| Crystal | Method | Remark | Result |
|---|---|---|---|
| YScO3/Ba0.5Pb0.5Ti0.5Ge0.5O3 on Ba0.5Pb0.5Ti0.5Ge0.5O3(001) | a dielectric-dependent hybrid+SOC | this method failed a lab check: barrier for electrons | barrier height for electrons going from YScO₃ to Ba₀.₅Pb₀.₅Ti₀.₅Ge₀.₅O₃ -2.660 eV |
| SrSn0.75Ti0.25O3/PbTiO3 on SrSn0.75Ti0.25O3(001) | a dielectric-dependent hybrid+SOC | this method failed a lab check: barrier for electrons | barrier height for electrons going from SrSn₀.₇₅Ti₀.₂₅O₃ to PbTiO₃ -1.296 eV |
| In₀.₅Ga₀.₅As₀.₃₁₂₅P₀.₆₈₇₅/InₓGa₁₋ₓAs (x = 0.3125) heterojunction, strained to InP (001) | HSE06+SOC | - | barrier height for electrons going from In₀.₅Ga₀.₅As₀.₃₁₂₅P₀.₆₈₇₅ to In₀.₃₁₂₅Ga₀.₆₈₇₅As -0.341 eV; barrier height for holes going from In₀.₅Ga₀.₅As₀.₃₁₂₅P₀.₆₈₇₅ to In₀.₃₁₂₅Ga₀.₆₈₇₅As -0.217 eV; calculated bandgap of In₀.₅Ga₀.₅As₀.₃₁₂₅P₀.₆₈₇₅ 1.147 eV; calculated bandgap of In₀.₃₁₂₅Ga₀.₆₈₇₅As 0.589 eV |
| In₀.₁₈₇₅Al₀.₆₈₇₅Ga₀.₁₂₅N/In₀.₀₆₂₅Al₀.₁₈₇₅Ga₀.₇₅N heterojunction, strained to GaN (101̄0) | HSE06+SOC | - | barrier height for electrons going from In₀.₁₈₇₅Al₀.₆₈₇₅Ga₀.₁₂₅N to In₀.₀₆₂₅Al₀.₁₈₇₅Ga₀.₇₅N -0.152 eV; calculated bandgap of In₀.₁₈₇₅Al₀.₆₈₇₅Ga₀.₁₂₅N 3.734 eV; calculated bandgap of In₀.₀₆₂₅Al₀.₁₈₇₅Ga₀.₇₅N 3.314 eV |
| In₀.₈₁₂₅Al₀.₁₈₇₅As₀.₅₆₂₅P₀.₄₃₇₅/InₓGa₁₋ₓP (x = 0.9375) heterojunction, strained to In₀.₉₃₇₅Ga₀.₀₆₂₅P (110) | HSE06+SOC | - | barrier height for electrons going from In₀.₈₁₂₅Al₀.₁₈₇₅As₀.₅₆₂₅P₀.₄₃₇₅ to In₀.₉₃₇₅Ga₀.₀₆₂₅P -0.032 eV; barrier height for holes going from In₀.₈₁₂₅Al₀.₁₈₇₅As₀.₅₆₂₅P₀.₄₃₇₅ to In₀.₉₃₇₅Ga₀.₀₆₂₅P 0.229 eV; calculated bandgap of In₀.₈₁₂₅Al₀.₁₈₇₅As₀.₅₆₂₅P₀.₄₃₇₅ 1.215 eV; calculated bandgap of In₀.₉₃₇₅Ga₀.₀₆₂₅P 1.411 eV |
| AlAs/In0.6875Ga0.3125P on GaAs(001) | HSE06+SOC | - | barrier height for electrons going from AlAs to In₀.₆₈₇₅Ga₀.₃₁₂₅P -0.158 eV; barrier height for holes going from AlAs to In₀.₆₈₇₅Ga₀.₃₁₂₅P -0.143 eV; calculated bandgap of AlAs 1.971 eV; calculated bandgap of In₀.₆₈₇₅Ga₀.₃₁₂₅P 1.670 eV |
| In₀.₃₇₅Al₀.₃₇₅Ga₀.₂₅As₀.₈₁₂₅P₀.₁₈₇₅/In₀.₆₈₇₅Al₀.₃₁₂₅As₀.₂₅P₀.₇₅ heterojunction, strained to GaP₀.₃₇₅Sb₀.₆₂₅ (001) | HSE06+SOC | - | barrier height for electrons going from In₀.₃₇₅Al₀.₃₇₅Ga₀.₂₅As₀.₈₁₂₅P₀.₁₈₇₅ to In₀.₆₈₇₅Al₀.₃₁₂₅As₀.₂₅P₀.₇₅ 0.118 eV; barrier height for holes going from In₀.₃₇₅Al₀.₃₇₅Ga₀.₂₅As₀.₈₁₂₅P₀.₁₈₇₅ to In₀.₆₈₇₅Al₀.₃₁₂₅As₀.₂₅P₀.₇₅ 0.232 eV; calculated bandgap of In₀.₃₇₅Al₀.₃₇₅Ga₀.₂₅As₀.₈₁₂₅P₀.₁₈₇₅ 1.351 eV; calculated bandgap of In₀.₆₈₇₅Al₀.₃₁₂₅As₀.₂₅P₀.₇₅ 1.700 eV |
| Cd₀.₄₃₇₅Mg₀.₅₆₂₅S₀.₂₅Se₀.₇₅/InₓAl₁₋ₓAs (x = 0.5625) heterojunction, strained to InP (110) | HSE06+SOC | this method failed a lab check: barrier for electrons | barrier height for electrons going from Cd₀.₄₃₇₅Mg₀.₅₆₂₅S₀.₂₅Se₀.₇₅ to In₀.₅₆₂₅Al₀.₄₃₇₅As 0.017 eV |
| GaSb/In0.1875Al0.5Ga0.3125As0.625Sb0.375 on GaSb(001) | HSE06+SOC | - | barrier height for electrons going from GaSb to In₀.₁₈₇₅Al₀.₅Ga₀.₃₁₂₅As₀.₆₂₅Sb₀.₃₇₅ -0.105 eV; barrier height for holes going from GaSb to In₀.₁₈₇₅Al₀.₅Ga₀.₃₁₂₅As₀.₆₂₅Sb₀.₃₇₅ 0.406 eV; calculated bandgap of GaSb 0.589 eV; calculated bandgap of In₀.₁₈₇₅Al₀.₅Ga₀.₃₁₂₅As₀.₆₂₅Sb₀.₃₇₅ 0.891 eV |
| HgₓMg₁₋ₓSe (x = 0.375)/Hg₀.₂₅Mg₀.₇₅S₀.₃₁₂₅Se₀.₆₈₇₅ heterojunction, strained to InP (001) | HSE06+SOC | - | barrier height for electrons going from Hg₀.₃₇₅Mg₀.₆₂₅Se to Hg₀.₂₅Mg₀.₇₅S₀.₃₁₂₅Se₀.₆₈₇₅ 0.303 eV; barrier height for holes going from Hg₀.₃₇₅Mg₀.₆₂₅Se to Hg₀.₂₅Mg₀.₇₅S₀.₃₁₂₅Se₀.₆₈₇₅ 0.370 eV; calculated bandgap of Hg₀.₃₇₅Mg₀.₆₂₅Se 1.692 eV; calculated bandgap of Hg₀.₂₅Mg₀.₇₅S₀.₃₁₂₅Se₀.₆₈₇₅ 2.365 eV |
| GaAs/AlₓGa₁₋ₓP (x = 0.9375) heterojunction, strained to GaAs (001) | HSE06+SOC | - | barrier height for electrons going from GaAs to Al₀.₉₃₇₅Ga₀.₀₆₂₅P -0.305 eV; barrier height for holes going from GaAs to Al₀.₉₃₇₅Ga₀.₀₆₂₅P 0.871 eV; calculated bandgap of GaAs 1.304 eV; calculated bandgap of Al₀.₉₃₇₅Ga₀.₀₆₂₅P 1.870 eV |
| In₀.₁₂₅Al₀.₈₁₂₅Ga₀.₀₆₂₅N/AlₓGa₁₋ₓN (x = 0.125) heterojunction, strained to GaN (0001) | HSE06+SOC | - | barrier height for electrons going from In₀.₁₂₅Al₀.₈₁₂₅Ga₀.₀₆₂₅N to Al₀.₁₂₅Ga₀.₈₇₅N -0.434 eV; calculated bandgap of In₀.₁₂₅Al₀.₈₁₂₅Ga₀.₀₆₂₅N 4.217 eV; calculated bandgap of Al₀.₁₂₅Ga₀.₈₇₅N 3.466 eV |
| InₓGa₁₋ₓP (x = 0.3125)/InₓAl₁₋ₓP (x = 0.5625) heterojunction, strained to GaAs (001) | HSE06+SOC | - | barrier height for electrons going from In₀.₃₁₂₅Ga₀.₆₈₇₅P to In₀.₅₆₂₅Al₀.₄₃₇₅P -0.024 eV; barrier height for holes going from In₀.₃₁₂₅Ga₀.₆₈₇₅P to In₀.₅₆₂₅Al₀.₄₃₇₅P 0.267 eV; calculated bandgap of In₀.₃₁₂₅Ga₀.₆₈₇₅P 1.960 eV; calculated bandgap of In₀.₅₆₂₅Al₀.₄₃₇₅P 2.203 eV |
| Hg0.625Zn0.375S0.75Te0.25/MgSe on InP(001) | HSE06+SOC | - | barrier height for electrons going from Hg₀.₆₂₅Zn₀.₃₇₅S₀.₇₅Te₀.₂₅ to MgSe 1.707 eV; barrier height for holes going from Hg₀.₆₂₅Zn₀.₃₇₅S₀.₇₅Te₀.₂₅ to MgSe 1.156 eV; calculated bandgap of Hg₀.₆₂₅Zn₀.₃₇₅S₀.₇₅Te₀.₂₅ 0.661 eV; calculated bandgap of MgSe 3.524 eV |
| Al0.625Ga0.375P/AlP on In0.125Al0.875P(001) | HSE06+SOC | - | barrier height for electrons going from Al₀.₆₂₅Ga₀.₃₇₅P to AlP -0.203 eV; barrier height for holes going from Al₀.₆₂₅Ga₀.₃₇₅P to AlP 0.237 eV; calculated bandgap of Al₀.₆₂₅Ga₀.₃₇₅P 2.116 eV; calculated bandgap of AlP 2.150 eV |
| In0.625Al0.375As0.625P0.375/In0.625Al0.375As0.8125P0.1875 on InP(001) | HSE06+SOC | - | barrier height for electrons going from In₀.₆₂₅Al₀.₃₇₅As₀.₆₂₅P₀.₃₇₅ to In₀.₆₂₅Al₀.₃₇₅As₀.₈₁₂₅P₀.₁₈₇₅ -0.085 eV; barrier height for holes going from In₀.₆₂₅Al₀.₃₇₅As₀.₆₂₅P₀.₃₇₅ to In₀.₆₂₅Al₀.₃₇₅As₀.₈₁₂₅P₀.₁₈₇₅ -0.060 eV; calculated bandgap of In₀.₆₂₅Al₀.₃₇₅As₀.₆₂₅P₀.₃₇₅ 1.472 eV; calculated bandgap of In₀.₆₂₅Al₀.₃₇₅As₀.₈₁₂₅P₀.₁₈₇₅ 1.326 eV |
| AlAs₀.₆₈₇₅P₀.₁₂₅Sb₀.₁₈₇₅/Al₀.₂₅Ga₀.₇₅As₀.₈₁₂₅Sb₀.₁₈₇₅ heterojunction, strained to GaAs (001) | HSE06+SOC | - | barrier height for electrons going from AlAs₀.₆₈₇₅P₀.₁₂₅Sb₀.₁₈₇₅ to Al₀.₂₅Ga₀.₇₅As₀.₈₁₂₅Sb₀.₁₈₇₅ 0.205 eV; barrier height for holes going from AlAs₀.₆₈₇₅P₀.₁₂₅Sb₀.₁₈₇₅ to Al₀.₂₅Ga₀.₇₅As₀.₈₁₂₅Sb₀.₁₈₇₅ -0.382 eV; calculated bandgap of AlAs₀.₆₈₇₅P₀.₁₂₅Sb₀.₁₈₇₅ 1.545 eV; calculated bandgap of Al₀.₂₅Ga₀.₇₅As₀.₈₁₂₅Sb₀.₁₈₇₅ 1.369 eV |
| In₀.₁₂₅Al₀.₆₂₅Ga₀.₂₅N/InₓAl₁₋ₓN (x = 0.1875) heterojunction, strained to AlN (101̄0) | HSE06+SOC | - | barrier height for electrons going from In₀.₁₂₅Al₀.₆₂₅Ga₀.₂₅N to In₀.₁₈₇₅Al₀.₈₁₂₅N -0.124 eV; calculated bandgap of In₀.₁₂₅Al₀.₆₂₅Ga₀.₂₅N 3.983 eV |
| Zn₀.₅Cd₀.₅Se₀.₁₂₅Te₀.₈₇₅/InAs₀.₇₅P₀.₁₈₇₅Sb₀.₀₆₂₅ heterojunction, strained to InP₀.₅₆₂₅Sb₀.₄₃₇₅ (110) | HSE06+SOC | this method failed a lab check: barrier for electrons | barrier height for electrons going from Zn₀.₅Cd₀.₅Se₀.₁₂₅Te₀.₈₇₅ to InAs₀.₇₅P₀.₁₈₇₅Sb₀.₀₆₂₅ -1.114 eV |
| InₓGa₁₋ₓSb (x = 0.875)/InₓGa₁₋ₓSb (x = 0.6875) heterojunction, strained to InP₀.₀₆₂₅Sb₀.₉₃₇₅ (001) | HSE06+SOC | a layer has next to no gap | barrier height for electrons going from In₀.₈₇₅Ga₀.₁₂₅Sb to In₀.₆₈₇₅Ga₀.₃₁₂₅Sb -0.041 eV; barrier height for holes going from In₀.₈₇₅Ga₀.₁₂₅Sb to In₀.₆₈₇₅Ga₀.₃₁₂₅Sb -0.049 eV; calculated bandgap of In₀.₈₇₅Ga₀.₁₂₅Sb 0.035 eV; calculated bandgap of In₀.₆₈₇₅Ga₀.₃₁₂₅Sb -0.055 eV |
| GaP₁₋ₓSbₓ (x = 0.5)/InAs₁₋ₓPₓ (x = 0.5) heterojunction, strained to InP (110) | HSE06+SOC | - | barrier height for electrons going from GaP₀.₅Sb₀.₅ to InAs₀.₅P₀.₅ -0.458 eV; barrier height for holes going from GaP₀.₅Sb₀.₅ to InAs₀.₅P₀.₅ 0.381 eV; calculated bandgap of GaP₀.₅Sb₀.₅ 0.937 eV; calculated bandgap of InAs₀.₅P₀.₅ 0.860 eV |
| In₀.₃₁₂₅Ga₀.₆₈₇₅As₀.₈₁₂₅P₀.₁₈₇₅/InP heterojunction, strained to InP (001) | HSE06+SOC | - | barrier height for electrons going from In₀.₃₁₂₅Ga₀.₆₈₇₅As₀.₈₁₂₅P₀.₁₈₇₅ to InP 0.188 eV; barrier height for holes going from In₀.₃₁₂₅Ga₀.₆₈₇₅As₀.₈₁₂₅P₀.₁₈₇₅ to InP 0.480 eV; calculated bandgap of In₀.₃₁₂₅Ga₀.₆₈₇₅As₀.₈₁₂₅P₀.₁₈₇₅ 0.717 eV; calculated bandgap of InP 1.384 eV |
| Hg₀.₀₆₂₅Zn₀.₆₈₇₅Cd₀.₂₅Se/Zn₀.₁₂₅Mg₀.₈₇₅S₀.₂₅Se₀.₇₅ heterojunction, strained to Hg₀.₄₃₇₅Cd₀.₅₆₂₅S (001) | HSE06+SOC | - | barrier height for electrons going from Hg₀.₀₆₂₅Zn₀.₆₈₇₅Cd₀.₂₅Se to Zn₀.₁₂₅Mg₀.₈₇₅S₀.₂₅Se₀.₇₅ 0.782 eV; barrier height for holes going from Hg₀.₀₆₂₅Zn₀.₆₈₇₅Cd₀.₂₅Se to Zn₀.₁₂₅Mg₀.₈₇₅S₀.₂₅Se₀.₇₅ 0.898 eV; calculated bandgap of Hg₀.₀₆₂₅Zn₀.₆₈₇₅Cd₀.₂₅Se 1.699 eV; calculated bandgap of Zn₀.₁₂₅Mg₀.₈₇₅S₀.₂₅Se₀.₇₅ 3.378 eV |
| In0.5Al0.5As0.625Sb0.375/InAs on InAs(001) | HSE06+SOC | - | barrier height for electrons going from In₀.₅Al₀.₅As₀.₆₂₅Sb₀.₃₇₅ to InAs -0.782 eV; barrier height for holes going from In₀.₅Al₀.₅As₀.₆₂₅Sb₀.₃₇₅ to InAs 0.089 eV; calculated bandgap of In₀.₅Al₀.₅As₀.₆₂₅Sb₀.₃₇₅ 0.993 eV; calculated bandgap of InAs 0.300 eV |